NbTe3 [Cmcm]; r2SCAN+rVV10; area-normalized exfoliation energy: 29.2 meV/Å²; energy of exfoliation: 116 meV atom⁻¹; monolayer DOS at E_F: 0.44 per eV per atom; monolayer WF: 4.96 eV; layer thickness between outermost atomic planes: 4.46 Å
PtSnSe4 [C2/m]; r2SCAN+rVV10; area-normalized exfoliation energy: 22.0 meV/Å²; energy of exfoliation: 90 meV atom⁻¹; ionization potential of the 2D sheet: 5.76 eV
ScHf3Te8 [R-3m]; r2SCAN+rVV10; area-normalized exfoliation energy: 17.2 meV/Å²; energy of exfoliation: 78 meV atom⁻¹; exfoliation energy E_exf referenced to a more stable stacking sequence: 20.3 meV/Å²; monolayer DOS at E_F: 0.16 per eV per atom; monolayer WF: 5.52 eV
ZnNiTe [R3m]; r2SCAN+rVV10; area-normalized exfoliation energy: 24.9 meV/Å²; energy of exfoliation: 59 meV atom⁻¹; monolayer DOS at E_F: 0.59 per eV per atom; vacuum level shift ΔE_vac across the layer: 0.40 eV; layer thickness between outermost atomic planes: 4.98 Å